compound & case & functional & remark & initial-state chemical shift of the O 1s binding energy from its mean in the defect-free film [eV] & initial-state O 1s core-level shift (CLS) from the same atom's binding energy in the pristine structure [eV] \\
\hline
InGaZnO$_4$ (amorphous) & O atom (bonded to 1 In and 3 Zn; 2.84 Å from the defect) at interstitial H (charge -1; as a hydroxyl; nearest metals Zn at 2.5 Å, Ga at 2.7 Å, Zn at 2.7 Å, In at 2.8 Å and Zn at 2.8 Å) & r²SCAN & not checked against measurements; a learned potential made the glass; metals trap two of the electrons, and in HSE06 such forms are almost never as stable as charge +1; includes a lasting rearrangement of the glass; without the cell's charged background, about 0.2 eV higher per unit of positive charge; with the core hole its sign may differ & 0.28 & 0.14 \\
amorphous indium gallium zinc oxide with an atomic ratio of In:Ga:Zn = 2:1:1 & O atom (bonded to 2 In, 2 Ga and 1 Zn; 4.00 Å from the defect) at interstitial H (charge -1; as a hydroxyl; nearest metals Ga at 2.4 Å, Ga at 2.7 Å, In at 2.7 Å, Ga at 2.8 Å and Ga at 3.1 Å) & r²SCAN & not checked against measurements; a learned potential made the glass; the structure isn't a minimum in HSE06; it may ionize in a larger cell; metals trap two of the electrons, and in HSE06 such forms are almost never as stable as charge +1; without the cell's charged background, about 0.2 eV higher per unit of positive charge; with the core hole its sign may differ & -0.11 & -0.14 \\
a-InZnO (In:Zn = 1:5) & O atom (bonded to 1 In and 3 Zn; 3.69 Å from the defect) at interstitial H (charge +1; as a hydroxyl; nearest metals Zn at 2.3 Å, Zn at 2.4 Å, Zn at 2.4 Å, Zn at 2.5 Å and Zn at 2.9 Å) & r²SCAN & not checked against measurements; a learned potential made the glass; includes a lasting rearrangement of the glass; without the cell's charged background, about 0.2 eV higher per unit of positive charge; with the core hole its sign may differ & 0.04 & 0.02 \\
a-InZnO (In:Zn = 1:3) & O atom (bonded to 1 In and 3 Zn; 2.60 Å from the defect) at an O vacancy holding one H (charge +1; as H on metal; the missing O was bonded to 1 In and 3 Zn; nearest metals Zn at 1.9 Å, In at 2.1 Å, Zn at 2.3 Å, Zn at 2.8 Å and Zn at 3.2 Å) & r²SCAN & not checked against measurements; a learned potential made the glass; without the cell's charged background, about 0.2 eV higher per unit of positive charge; with the core hole its sign may differ & 0.48 & 0.19 \\
amorphous indium gallium zinc oxide with an atomic ratio of In:Ga:Zn = 1:4:1 & O atom (bonded to 1 In, 2 Ga and 1 Zn; 3.49 Å from the defect) at interstitial H (charge +1; as a hydroxyl; nearest metals Ga at 2.5 Å, In at 2.7 Å, Ga at 2.8 Å, In at 3.1 Å and Ga at 3.2 Å) & r²SCAN & not checked against measurements; a learned potential made the glass; without the cell's charged background, about 0.2 eV higher per unit of positive charge; with the core hole its sign may differ & 0.63 & 0.11 \\
amorphous In-Ga-Zn oxide (In:Ga:Zn = 10:1:1) & O atom (bonded to 3 In and 1 Ga; 3.48 Å from the defect) at an O vacancy holding one H (charge +1; as H on metal; the missing O was bonded to 4 In; nearest metals In at 2.2 Å, In at 2.2 Å, In at 2.5 Å, In at 3.1 Å and Zn at 3.4 Å) & r²SCAN & not checked against measurements; a learned potential made the glass; without the cell's charged background, about 0.2 eV higher per unit of positive charge; with the core hole its sign may differ & -0.20 & 0.01 \\
a-GaZnO (Ga:Zn = 2:1) & O atom (bonded to 3 Ga; 3.30 Å from the defect) at an O vacancy holding one H (charge +1; as H on metal; the missing O was bonded to 3 Ga; nearest metals Ga at 1.8 Å, Ga at 2.0 Å, Ga at 2.3 Å, Zn at 3.2 Å and Ga at 3.3 Å) & r²SCAN & not checked against measurements; a learned potential made the glass; without the cell's charged background, about 0.2 eV higher per unit of positive charge; with the core hole its sign may differ & 0.14 & 0.37 \\
amorphous In-Ga-Zn oxide (In:Ga:Zn = 5:1:3) & O atom (bonded to 3 In and 1 Ga; 3.19 Å from the defect) at interstitial H (charge -1; as H on metal; nearest metals In at 1.8 Å, Ga at 2.0 Å, Ga at 2.6 Å, Zn at 2.8 Å and In at 3.4 Å) & r²SCAN & not checked against measurements; a learned potential made the glass; usually not the lowest form at this charge; without the cell's charged background, about 0.2 eV higher per unit of positive charge; with the core hole its sign may differ & -0.15 & 0.16 \\
amorphous In-Ga-Zn oxide (In:Ga:Zn = 3:1:2) & O atom (of a hydroxyl; neighbours Zn at 2.00 Å (which has 4 O), In at 2.10 Å (5 O), Zn at 2.47 Å (4 O); H at 0.978 Å; 0.98 Å from the defect) at interstitial H (charge -1; as a hydroxyl; nearest metals In at 2.4 Å, In at 2.5 Å, Ga at 2.6 Å, Zn at 2.7 Å and Zn at 2.8 Å) & r²SCAN & not checked against measurements; a learned potential made the glass; metals trap two of the electrons, and in HSE06 such forms are almost never as stable as charge +1; without the cell's charged background, about 0.2 eV higher per unit of positive charge; with the core hole its sign may differ & 0.34 & 0.52 \\
amorphous indium gallium zinc oxide with an atomic ratio of In:Ga:Zn = 3:2:1 & O atom (bonded to 2 In and 1 Zn; 3.34 Å from the defect) at interstitial H (charge -1; as H on metal; nearest metals Zn at 1.8 Å, In at 1.9 Å, Ga at 2.9 Å, Zn at 3.1 Å and In at 3.1 Å) & r²SCAN & not checked against measurements; a learned potential made the glass; usually not the lowest form at this charge; without the cell's charged background, about 0.2 eV higher per unit of positive charge; with the core hole its sign may differ & -0.61 & 0.09 \\
amorphous indium gallium zinc oxide with an atomic ratio of In:Ga:Zn = 1:1:2 & O atom (bonded to 1 In and 2 Ga; 3.03 Å from the defect) at an O vacancy holding two H (charge 0; as two H on metals; the missing O was bonded to 1 In, 1 Ga and 2 Zn; nearest metals In at 1.9 Å, Zn at 2.4 Å, Zn at 2.4 Å, Ga at 2.7 Å and Zn at 3.4 Å) & r²SCAN & not checked against measurements; a learned potential made the glass; includes a lasting rearrangement of the glass; with the core hole its sign may differ & 0.73 & -0.04 \\
a-InGaO (In:Ga = 1:1) & O atom (bonded to 4 In; 3.62 Å from the defect) at interstitial H (charge +1; as a hydroxyl; nearest metals Ga at 2.3 Å, Ga at 2.3 Å, Ga at 2.5 Å, Ga at 2.9 Å and In at 3.2 Å) & r²SCAN & not checked against measurements; a learned potential made the glass; without the cell's charged background, about 0.2 eV higher per unit of positive charge; with the core hole its sign may differ & -0.06 & 0.16 \\
a-InZnO (In:Zn = 1:1) & O atom (bonded to 2 In and 2 Zn; 3.08 Å from the defect) at interstitial H (charge +1; as a hydroxyl; nearest metals Zn at 2.4 Å, Zn at 2.6 Å, In at 2.6 Å, In at 2.8 Å and In at 3.0 Å) & r²SCAN & not checked against measurements; a learned potential made the glass; without the cell's charged background, about 0.2 eV higher per unit of positive charge; with the core hole its sign may differ & 0.30 & 0.05 \\
amorphous indium gallium zinc oxide with an atomic ratio of In:Ga:Zn = 4:2:3 & O atom (bonded to 2 In and 1 Ga; 2.78 Å from the defect) at interstitial H (charge -1; as H on metal; nearest metals Ga at 1.8 Å, In at 1.8 Å, Zn at 2.5 Å, In at 2.8 Å and Ga at 2.8 Å) & r²SCAN & not checked against measurements; a learned potential made the glass; usually not the lowest form at this charge; without the cell's charged background, about 0.2 eV higher per unit of positive charge; with the core hole its sign may differ & -0.45 & -0.18 \\
Ga$_2$O$_3$ (amorphous) & O atom (bonded to 3 Ga; 2.88 Å from the defect) at an O vacancy holding one H (charge +1; as H on metal; the missing O was bonded to 3 Ga; nearest metals Ga at 1.8 Å, Ga at 1.8 Å, Ga at 2.6 Å, Ga at 3.1 Å and Ga at 3.4 Å) & r²SCAN & not checked against measurements; a learned potential made the glass; without the cell's charged background, about 0.2 eV higher per unit of positive charge; with the core hole its sign may differ & 0.42 & 0.21 \\
amorphous In-Ga oxide (In:Ga = 1:2) & O atom (bonded to 2 In and 2 Ga; 3.23 Å from the defect) at interstitial H (charge -1; as H on metal; nearest metals In at 1.8 Å, In at 2.0 Å, Ga at 2.8 Å, In at 3.0 Å and In at 3.6 Å) & r²SCAN & not checked against measurements; a learned potential made the glass; usually not the lowest form at this charge; includes a lasting rearrangement of the glass; without the cell's charged background, about 0.2 eV higher per unit of positive charge; with the core hole its sign may differ & 0.28 & -0.37 \\
a-GaZnO (Ga:Zn = 1:1) & O atom (bonded to 2 Ga and 1 Zn; 3.57 Å from the defect) at an O vacancy (charge 0; the missing O was bonded to 1 Ga and 3 Zn; nearest metals Ga at 1.6 Å, Zn at 1.8 Å, Zn at 2.5 Å, Zn at 2.7 Å and Ga at 3.6 Å) & r²SCAN & not checked against measurements; a learned potential made the glass; with the core hole its sign may differ & 0.15 & 0.09 \\
amorphous In-Ga-Zn oxide (In:Ga:Zn = 1:3:2) & O atom (bonded to 2 Ga and 1 Zn; 3.53 Å from the defect) at interstitial H (charge -1; as a hydroxyl; nearest metals Ga at 2.4 Å, Zn at 2.6 Å, In at 3.0 Å, Ga at 3.1 Å and Zn at 3.3 Å) & r²SCAN & not checked against measurements; a learned potential made the glass; metals trap two of the electrons, and in HSE06 such forms are almost never as stable as charge +1; includes a lasting rearrangement of the glass; without the cell's charged background, about 0.2 eV higher per unit of positive charge; with the core hole its sign may differ & 0.58 & 0.23 \\
amorphous In-Ga oxide (In:Ga = 1:5) & O atom (bonded to 1 In and 2 Ga; 3.47 Å from the defect) at interstitial H (charge -1; as H on metal; nearest metals Ga at 1.7 Å, Ga at 1.8 Å, Ga at 2.3 Å, Ga at 2.8 Å and In at 3.3 Å) & r²SCAN & not checked against measurements; a learned potential made the glass; usually not the lowest form at this charge; without the cell's charged background, about 0.2 eV higher per unit of positive charge; with the core hole its sign may differ & -0.68 & 0.04 \\
amorphous indium gallium zinc oxide with an atomic ratio of In:Ga:Zn = 2:1:3 & O atom (bonded to 2 In, 1 Ga and 1 Zn; 3.38 Å from the defect) at interstitial H (charge -1; as H on metal; nearest metals In at 1.7 Å, Ga at 2.6 Å, Zn at 2.7 Å, Ga at 2.8 Å and Zn at 3.1 Å) & r²SCAN & not checked against measurements; a learned potential made the glass; usually not the lowest form at this charge; includes a lasting rearrangement of the glass; without the cell's charged background, about 0.2 eV higher per unit of positive charge; with the core hole its sign may differ & -0.06 & -0.02 \\
amorphous indium gallium zinc oxide with an atomic ratio of In:Ga:Zn = 3:1:1 & O atom (bonded to 3 In; to 3 In and 1 Zn without the defect; 3.04 Å from the defect) at interstitial H (charge -1; as a hydroxyl; nearest metals In at 2.6 Å, In at 2.6 Å, In at 3.2 Å, Ga at 3.3 Å and Zn at 3.7 Å) & r²SCAN & not checked against measurements; a learned potential made the glass; metals trap two of the electrons, and in HSE06 such forms are almost never as stable as charge +1; without the cell's charged background, about 0.2 eV higher per unit of positive charge; with the core hole its sign may differ & -0.44 & -0.81 \\
amorphous In-Ga oxide (In:Ga = 3:1) & O atom (bonded to 2 In and 1 Ga; 3.48 Å from the defect) at an O vacancy (charge +2; the missing O was bonded to 2 In and 1 Ga; nearest metals In at 2.4 Å, In at 2.5 Å, Ga at 3.0 Å, In at 3.2 Å and Ga at 3.4 Å) & r²SCAN & not checked against measurements; a learned potential made the glass; without the cell's charged background, about 0.2 eV higher per unit of positive charge; with the core hole its sign may differ & 0.32 & 0.03 \\
a-GaZnO (Ga:Zn = 1:2) & O atom (bonded to 1 Ga and 2 Zn; 3.57 Å from the defect) at interstitial H (charge -1; as a hydroxyl; nearest metals Ga at 2.3 Å, Zn at 2.4 Å, Ga at 2.7 Å, Ga at 2.8 Å and Zn at 2.9 Å) & r²SCAN & not checked against measurements; a learned potential made the glass; metals trap two of the electrons, and in HSE06 such forms are almost never as stable as charge +1; without the cell's charged background, about 0.2 eV higher per unit of positive charge; with the core hole its sign may differ & -0.22 & 0.07 \\
amorphous indium gallium zinc oxide with an atomic ratio of In:Ga:Zn = 4:1:1 & O atom (bonded to 3 In; to 3 In and 1 Zn without the defect; 2.56 Å from the defect) at an O vacancy (charge +2; the missing O was bonded to 3 In and 1 Zn; nearest metals In at 2.3 Å, In at 2.4 Å, In at 2.4 Å, Zn at 2.7 Å and Ga at 3.6 Å) & r²SCAN & not checked against measurements; a learned potential made the glass; includes a lasting rearrangement of the glass; without the cell's charged background, about 0.2 eV higher per unit of positive charge; with the core hole its sign may differ & 0.04 & -0.19 \\